Calculations on the neutral vacancy (site 2 of 2) in graphite (carbon) (No. 194) (36-atom supercell, referenced to the pure elements) with rev-vdW-DF2 yield a formation energy of 7.8 eV.